Calculated properties

formula & symmetry & system & method & energy of formation of a 5 nm nanocrystal based on surface slabs optimised with an ML potential instead of DFT [eV per atom] \\
\hline
Sm-Au-Hg compound Sm$_{2}$Au$_{2}$Hg & P4/mbm & face: (0 0 1) & r²SCAN+rVV10, with faces that a learned potential relaxed and DFT didn't & -0.626 \\
SrO$_{2}$ (strontium peroxide) & I4/mmm & - & r²SCAN, with faces that a learned potential relaxed and DFT didn't & -2.016 \\
ScAl$_{2}$Ge (scandium aluminum germanide) & I4/mmm & - & r²SCAN+rVV10, with faces that a learned potential relaxed and DFT didn't & -0.271 \\
low-pressure magnesium boron nitride & - & - & r²SCAN+rVV10, with faces that a learned potential relaxed and DFT didn't & -0.921 \\
orthorhombic La-123 & - & - & r²SCAN, with faces that a learned potential relaxed and DFT didn't & -1.911 \\
Pr$_{5}$Ge$_{2}$Te$_{2}$ & Cmce & - & r²SCAN+rVV10, with faces that a learned potential relaxed and DFT didn't & -1.039 \\
CuSi2P3 & Cc & - & r²SCAN, with faces that a learned potential relaxed and DFT didn't & -0.111 \\
Sc$_{2}$ZrTe$_{4}$ (scandium zirconium telluride) & C2/m & - & r²SCAN, with faces that a learned potential relaxed and DFT didn't & -1.151 \\
SrAu$_{2}$Ge$_{2}$ (strontium gold germanide) & I4/mmm & - & r²SCAN, with faces that a learned potential relaxed and DFT didn't & -0.355 \\
MgIrO$_{4}$ (magnesium iridium oxide) & P2$_{1}$/c & - & r²SCAN, with faces that a learned potential relaxed and DFT didn't & -1.343 \\
spinel magnesium orthosilicate & - & - & r²SCAN, with faces that a learned potential relaxed and DFT didn't & -2.907 \\
Ca$_{6}$Bi$_{3}$O$_{2}$ (calcium bismuth oxide) & I4/mmm & - & r²SCAN+rVV10, with faces that a learned potential relaxed and DFT didn't & -1.665 \\
Ag$_{2}$InTe$_{3}$ (silver indium telluride) & Cc & - & r²SCAN+rVV10, with faces that a learned potential relaxed and DFT didn't & -0.098 \\
Mn2P5O16 & P2/c & - & r²SCAN, with faces that a learned potential relaxed and DFT didn't & -2.158 \\
tetragonal NbRu & - & - & r²SCAN, with faces that a learned potential relaxed and DFT didn't & 0.098 \\
Ba$_{4}$CoNbO$_{8}$ (barium cobalt niobium oxide) & Cmmm & - & r²SCAN, with faces that a learned potential relaxed and DFT didn't & -2.667 \\
HfSiO4 & I41/amd & face: (2 1 3) & r²SCAN, with faces that a learned potential relaxed and DFT didn't & -3.305 \\
monoclinic hafnium dioxide & - & - & r²SCAN, with faces that a learned potential relaxed and DFT didn't & -3.650 \\
Ti2GeC MAX phase & P63/mmc & - & r²SCAN, with faces that a learned potential relaxed and DFT didn't & -0.630 \\
C$_{2}$N$_{2}$ (ethanedinitrile) & Pbca & - & r²SCAN, with faces that a learned potential relaxed and DFT didn't & 0.742 \\
ZnCN$_{2}$ (zinc cyanamide) & I-42d & - & r²SCAN, with faces that a learned potential relaxed and DFT didn't & -0.074 \\
La5YS8 & I-4 & - & r²SCAN+rVV10, with faces that a learned potential relaxed and DFT didn't & -2.304 \\
Mg-Co-Ni compound MgCoNi & Amm2 & - & r²SCAN, with faces that a learned potential relaxed and DFT didn't & 0.115 \\
RhGeTe$_{4}$ & P2/m & - & r²SCAN+rVV10, with faces that a learned potential relaxed and DFT didn't & -0.136 \\
RbCu$_{2}$(SO$_{4}$)$_{2}$(OH)·H$_{2}$O & Cm & - & r²SCAN, with faces that a learned potential relaxed and DFT didn't & -1.287 \\
CeSmSi (cerium samarium silicide) & I4/mmm & face: (0 0 1) & r²SCAN+rVV10, with faces that a learned potential relaxed and DFT didn't & -0.427 \\
Au-Sn compound Au$_{2}$Sn$_{3}$ & P6$_{3}$/mmc & - & r²SCAN+rVV10, with faces that a learned potential relaxed and DFT didn't & 0.052 \\
KBaAsO$_{4}$ & Pnma & face: (0 1 1) & r²SCAN, with faces that a learned potential relaxed and DFT didn't & -2.213 \\
Ni$_{2}$Mn$_{3}$O$_{8}$ (nickel manganese oxide) & C2/m & - & r²SCAN+U, with faces that a learned potential relaxed and DFT didn't & -1.562 \\
Ba$_{3}$Ge$_{2}$B$_{6}$O$_{16}$ & P-1 & - & r²SCAN, with faces that a learned potential relaxed and DFT didn't & -2.602 \\
Sc$_{5}$Ge$_{4}$ (scandium germanide) & Pnma & - & r²SCAN, with faces that a learned potential relaxed and DFT didn't & -0.697 \\
HfZr$_{3}$C$_{2}$ (hafnium zirconium carbide) & P-3m1 & - & r²SCAN, with faces that a learned potential relaxed and DFT didn't & -0.398 \\